Calculated properties

Pt(111)-supported Fe6 cluster, most stable structure located, not reacted with the substrate / r²SCAN+rVV10 (remark: this method missed its lab check; includes a change of the slab's own moment; the program warned about an electronic state) / island binding energy per atom with respect to well-separated adatoms (> 0 if bound): -0.02 eV / energy to remove one atom from the cluster as an isolated adatom: 0.03 eV / formation energy per metal atom (reference: bulk metal): 0.22 eV / mean adsorption energy per atom relative to free atoms (positive = exothermic): 4.66 eV / fragmentation energy into adsorbed clusters of 4 and 2 atoms: 0.21 eV / fragmentation energy into adsorbed clusters of 3 and 3 atoms: 0.10 eV
triniobium aluminide (Pm-3n, no. 223), suspended (100)-oriented film, 1.5 nm in thickness,, 11-layer slab, Al/Nb-terminated on both sides / RPBE on rescaled r²SCAN geometries (remark: not checked against measurements) / E − E_bulk per atom (0 K, μ of excess atoms set to that of metallic Al): 0.256 eV atom⁻¹ / excess energy per unit nominal surface area at 0 K with metallic aluminum as the reference for surplus atoms: 1.72 J m-2
monoclinic zirconia (P21/c, no. 14), (V_{O}–Ga_{Zr}) defect complex, charge 0, spin 1/2, on the O site with 3 Zr at a mean 2.09 Å, about C1 symmetry, nucleus: Ga with 5 O at 1.91 to 2.10 Å, part of the defect, 4.29 Å from the atom with the most spin / HSE06 (remark: this charge is never the stable one; the isotropic part lacks core polarization) / ⁶⁹Ga A-tensor eigenvalue of least magnitude: 392 MHz / ⁶⁹Ga A-tensor eigenvalue of intermediate magnitude: 393 MHz / principal value of A(⁶⁹Ga) with the greatest magnitude: 425 MHz
beta-gallium oxide (C2/m, no. 12), Na_{Ga} center, charge-neutral defects at octahedral gallium sites, mean over crystal directions / HSE06 (partly with r²SCAN force constants) + T-matrix and Boltzmann transport (remark: the same calculation in r2SCAN missed its lab check; rough, as an atom is too loosely held to be harmonic) / lattice thermal conductivity (LTC) with 1 × 10^17 defects/cm^3 at T = 300 K: 16.2 W/(m K) / phonon thermal conductivity at 300 K and a defect density of 1 × 10¹⁸ cm⁻³: 16.1 W/(m K) / lattice thermal conductivity at 300 K for a defect concentration of 1 × 10¹⁹ cm⁻³: 14.8 W/(m K) / 300 K lattice thermal conductivity at a defect density of 1E20 cm-3: 9.96 W/(m K) / κph (T = 300 K, n_def = 1 × 10²¹ cm⁻³): 4.11 W/(m K)
(101) surface of α-cristobalite SiO2 with 4.9 Q³ silanols/nm², band of the bend of OH bonded to Si (mixed with the Si-O stretch of OH bonded to Si; the 4th highest in wavenumber of 4 such; one mode per cell) at the reacting site after the step O-Ru(C5H5)* + HCOOH → O-Ru(O2CH)* + CpH (earlier: RuCp2 binds at O-H and loses Cp as CpH), computational cell 1.6 nm² in area / PBEsol (remark: such values missed their lab check in r2SCAN+rVV10; the product may have lower forms) / vibrational frequency in the harmonic approximation: 857 cm^-1
bare (001) surface of the monoclinic polymorph of WO3, ordered monolayer of the carboxylic acid C7HF5O2 (R-COOH → RCOO* + H*, R = pentafluorophenyl, H* on a surface anion), 3.69 molecules/nm², 2 per cell / rev-vdW-DF2 (remark: protons moved, so the layer isn't quite the equation's product) / mean molecule–substrate bond count: 1 per molecule / avg. bond length, adsorbate O to substrate W: 2.31 angstrom
bare Ru(0001), C atom (bonded to H and 2 C, and to 3 Ru of the surface; one of 2 alike) of intact adsorbed NiCp2, coverage 0.99 per nm² / r²SCAN+rVV10 (remark: partly dissociated, with a bond stretched by over 18%) / length of the C–H bond: 1.12 angstrom / smallest bonded C–C distance: 1.45 angstrom / longest C-C bond distance: 1.47 angstrom / minimum adsorbate–substrate bond length d(C–Ru): 2.35 angstrom / max. C-Ru bond length (adsorbate-substrate): 2.55 angstrom / vertical distance above the highest heavy atom of the adsorbate-free surface: 1.9 angstrom
α-alumina, Pt_{i} center, spin magnetic moments of 0 and 1 μB in charge states +2 and +1, respectively / HISS (remark: this method missed its lab check) / double donor level (+2/+1) above Ev: 4.52 eV / double donor level (+2/+1) below Ec: 4.93 eV
neutral Si–O bond hydrolysis in Si(OH)2F–OSi(OH)3 (SiO2 cluster model) in water, 4 additional explicit water molecules, pure water, associative pathway, not the lowest one found / r²SCAN-D4/SMD//B3LYP-D4 (remark: this method missed its lab check) / ΔG‡ at 25 °C (maximum rise in G from the reactants or any prior minimum): 49.5 kJ/mol
amorphous In-Ga-Zn oxide (In:Ga:Zn = 2:1:3), O atom (bonded to 2 In and 2 Zn; 3.13 Å from the defect) at interstitial H (charge +1; as a hydroxyl; nearest metals In at 2.5 Å, In at 2.6 Å, Ga at 2.6 Å, Zn at 2.7 Å and In at 2.7 Å) / r2SCAN (remark: not checked against measurements; a learned potential made the glass; without the cell's charged background, about 0.2 eV higher per unit of positive charge; with the core hole its sign may differ) / initial-state O 1s binding energy relative to the average for oxygen in the defect-free film: 0.50 eV / O 1s BE shift (initial state only, same atom, defective minus pristine): 0.16 eV
reaction Cu(hfac)* → Cu* + hfac* on Al/Cu-terminated θ-CuAl2(101), hfac: hexafluoroacetylacetonate / harmonic transition-state theory on rev-vdW-DF2 (remark: this method missed its lab check on barriers; the saddle has no imaginary mode on a rigid slab; the surface itself rearranges; the barrier may be far too high, as the path may not begin at the reactant's lowest pose) / base-10 logarithm of the forward reaction rate constant in s⁻¹ at 200 °C: 7.6 / base-10 logarithm of the forward reaction rate constant in s⁻¹ at 300 °C: 8.6 / base-10 logarithm of the forward reaction rate constant in s⁻¹ at 400 °C: 9.3
β-Si3N4(0001) without adsorbates, reaction SiCl3* → SiCl2* + Cl* (further dissociation; following Si2Cl6 → SiCl3* + SiCl3*; the grafted Si is bonded to one N of the surface; SiCl3 = trichlorosilyl), slab model with a 1.50 nm² lateral cell / transition-state theory on HSE06-D3(BJ)//r²SCAN+rVV10 (remark: not checked against measurements; the starting surface has a lower form) / common logarithm of the reaction rate constant over the barrier (s⁻¹) at T = 100 °C: 4.5 / common logarithm of the reaction rate constant over the barrier (s⁻¹) at T = 200 °C: 6.2 / common logarithm of the reaction rate constant over the barrier (s⁻¹) at T = 300 °C: 7.3 / common logarithm of the reaction rate constant over the barrier (s⁻¹) at T = 400 °C: 8.1
otherwise clean AlN(10-10) surface, reaction Al(CH3)3(g) + NH2* → NH(Al(CH3)2)* + CH4(g) (exchange with a surface group; the two bonds swap partners) at a surface Al atom, N-H at a neighbouring site, 1.23 nm² periodic surface cell / r²SCAN+rVV10 / r(Al-N), bond formed, in the product geometry: 1.97 angstrom
Cu substituting for Ni at the coincidence interface of NiAl(110) with Ta-terminated WC-type TaN(0001), one solute per 1.51 nm² of interface, lattice-matched at 13:20 surface cells with a 16.1° twist, mismatch strain of 1.5% and -0.6% taken up by TaN / PBEsol (remark: not checked against measurements; an idealized interface, with no sites tried inside the TaN) / energy change on moving the solute from a substitutional site in bulk NiAl to the most stable segregation site: -0.20 eV
gaseous CF2CFCF2, name: pentafluoroallyl radical / G0W0@ωB97X-D3(BJ)//ωB97X-D3(BJ) (remark: not checked against measurements) / electron binding energy of occupied level 13, numbered downward from the highest with degenerate levels taken together: 19.4 eV / electron binding energy of occupied level 14, numbered downward from the highest with degenerate levels taken together: 20.0 eV / electron binding energy of occupied level 15, numbered downward from the highest with degenerate levels taken together: 20.8 eV / electron binding energy of occupied level 16, numbered downward from the highest with degenerate levels taken together: 21.0 eV / electron binding energy of occupied level 17, numbered downward from the highest with degenerate levels taken together: 22.1 eV / electron binding energy of occupied level 18, numbered downward from the highest with degenerate levels taken together: 23.8 eV
Ru2Al3 (I4/mmm), dissolved K, rich limits set by the pure elements or spontaneous vacancies, ignoring other compounds / optB86b-vdW on r²SCAN geometries (remark: the same calculation in r2SCAN missed its lab check; this route is in doubt) / equilibrium activation energy for diffusion by the Al vacancy mechanism, relative to its most stable site (Ru-rich limit): 2.77 eV / equilibrium activation energy Q for diffusion via Al vacancies in the Al-rich limit, measured from its lowest-energy site: 5.52 eV